{"compound": "AuAgSb", "space_group": "P4/nmm", "method": "MACE-MPA-0 (machine-learned potential)", "single-crystal elastic constant C44 [GPa]": 11.09}
{"compound": "In6Se7", "space_group": "P21/m, #11", "system": "+1% uniaxial strain parallel to [100]", "method": "PET-OMAD-S (machine-learned potential)", "strain-induced change in total energy [meV per atom]": 0.365, "σ (uniaxial, tension positive) [GPa]": 0.437}